DFT results

formula & symmetry & theory & remark & result \\
\hline
NbZr$_2$C$_2$ & C2/c & DFT-PBEsol & - & electron-phonon coupling constant λ 0.325; electrons' mean free path at 300 K 7.102 nm \\
ordered LiBeP$_{0.5}$As$_{0.5}$ & P$\bar{6}$m2 & vdW-DF-cx & - & volume 14.8 Å³/atom \\
Sr2ScTaO6 & R-3 & DFT-PBEsol & without LO-TO splitting & highest zone-center phonon 826 cm-1 \\
Sr$_2$LiNTe & P4/mmm & PET-OMAD-S (machine-learned potential) & - & elastic constant C44 41.01 GPa; Poisson's ratio (Hill average) 0.196; longitudinal speed of sound in a polycrystal 4.589 km/s; transverse speed of sound in a polycrystal 2.821 km/s; elastic Debye temperature 326.4 K \\